DFT results

We ran r²SCAN on V₂WFe (space group P4/mmm, tetragonal) and found that its formation enthalpy is -0.04 eV atom⁻¹.

When ScZrCSe (space group P63mc) is calculated with r²SCAN, the principal component of the electric field gradient at the scandium site is 0.39 ×10²¹ V/m², the electric field gradient asymmetry η at the scandium nucleus is 0.00, the magnitude of the Sc quadrupole coupling constant is 2.08 MHz, the position of the highest-frequency peak in the scandium NQR spectrum is 0.446 MHz, the principal component of the electric field gradient at the zirconium site is 0.91 ×10²¹ V/m² and the electric field gradient asymmetry η at the zirconium nucleus is 0.00.

When Zr6InGa (space group P4/mmm) is calculated with r²SCAN, the 4d-projected local density of states at the Fermi level per eV per zirconium atom is 0.75, the 5s-projected local density of states at the Fermi level per eV per indium atom is 0.013, the 5p-projected local density of states at the Fermi level per eV per indium atom is 0.22, the 4s-projected local density of states at the Fermi level per eV per gallium atom is 0.017 and the 4p-projected local density of states at the Fermi level per eV per gallium atom is 0.20.

When CaCrO(PO₄) (space group C2/c, monoclinic) is calculated with r²SCAN+U, the electron effective mass along [010] is 17 m₀ and the effective mass of electrons at an angle of 5° to the crystallographic a axis is 20 m₀.

We ran r²SCAN on NaTa(AsO₄)₂ (space group C2/m, monoclinic) and found that its magnitude of the Ta quadrupole coupling constant is 1036 MHz, its position of the highest-frequency peak in the tantalum NQR spectrum is 210 MHz, its principal component of the electric field gradient at the arsenic site is -13.4 ×10²¹ V/m², its electric field gradient asymmetry η at the arsenic nucleus is 0.23, its magnitude of the As quadrupole coupling constant is 100 MHz and its position of the highest-frequency peak in the arsenic NQR spectrum is 50.6 MHz.

When CaCo₄Ga₈ (space group I4/mmm, tetragonal) is calculated with r²SCAN, the mean Bader effective charge QB of Ca is 1.34 e, the mean Bader effective charge QB of Co is -0.31 e and the mean Bader effective charge QB of Ga is -0.01 e.

When V₂O₃(SO₄)₂ (space group P2₁/c, monoclinic) is calculated with r²SCAN shifted to the HSE06 gap, the energy at which direct absorption first reaches 1 per micrometre is 3.84 eV, the computed absorption onset relative to the band gap is 0.03 eV, the energy at which direct absorption first reaches 10 per micrometre is 3.98 eV, the α_dir(589 nm) is 0.00 per μm and the limiting efficiency of a 0.5-micrometre-thick solar cell based on the direct absorption spectrum is 0.2 %.

We ran r²SCAN on Y₂Pt₄AuSi₃ (space group P4̄m2, tetragonal) and found that its cell volume per atom is 17.9 Å3/atom.